Calculated properties

formula	symmetry	theory	formation energy [eV/atom]
C2 Hf3 N2 Zr1	P4/mmm, tetragonal	MS0	-1.42